the gas-phase dissociative electron attachment e⁻ + HfClBr2 → HfClBr⁻ + Br by CCSD(T)//ωB97X-D3(BJ) (remark: not checked against measurements) -> thermochemical threshold energy at 0 K 3.02 eV
the gas-phase dissociative ionization e⁻ + SiF2(SMe) → SiF2⁺ + SMe + 2 e⁻ by CCSD(T)//ωB97X-D3(BJ) (remark: not checked against measurements) -> thermochemical threshold energy at 0 K 12.36 eV
gas-phase CO⁺ formation via e⁻ + InCl3(CO) → InCl3 + CO⁺ + 2e⁻ by ωB97M-V//ωB97X-D3(BJ) (remark: not checked against measurements) -> thermochemical threshold energy at 0 K 14.55 eV
gas-phase dissociative electron attachment e⁻ + i-C4H10 → tBu + H⁻, parent molecule: isobutane by ωB97M-V//ωB97X-D3(BJ) (remark: not checked against measurements) -> thermochemical threshold energy at 0 K 3.28 eV
dissociative electron ionisation of an isolated SnHI3 molecule into SnHI2⁺, atomic iodine and 2 outgoing electrons by PBE0-D3(BJ)//ωB97X-D3(BJ) (remark: not checked against measurements) -> thermochemical threshold energy at 0 K 10.08 eV
dissociative electron capture by gaseous RhOCl to give RhO⁻ and atomic chlorine by PBE0-D3(BJ)//ωB97X-D3(BJ) (remark: not checked against measurements) -> thermochemical threshold energy at 0 K 1.96 eV
gas-phase dissociative ionization e⁻ + BEt2Cl → BEt2⁺ + Cl + 2 e⁻ by B2GP-PLYP-D3(BJ)//ωB97X-D3(BJ) (remark: not checked against measurements) -> thermochemical threshold energy at 0 K 11.13 eV
the gas-phase dissociative ionization e⁻ + MoO2Cl(NEt2) → MoO2Cl⁺ + NEt2 + 2 e⁻ by PBE0-D3(BJ)//ωB97X-D3(BJ) (remark: not checked against measurements) -> thermochemical threshold energy at 0 K 12.97 eV